DFT results

We ran rev-vdW-DF2 on the reaction SiCl4* → SiCl3* + Cl* on Ru/Si-terminated CsCl-type RuSi(110) precovered with 14.4 Si per nm² (0.97 nm² cell) (remark: DFT didn't follow the whole path) and found that its Si-Cl distance in the transition state (breaking bond) is 2.19 Å, its magnitude of the transition state's imaginary frequency (rigid slab) is 7 cm-1, its net Bader charge on the adsorbate in the transition state is -0.47 e and its zero-point correction to the forward barrier is -0.03 eV.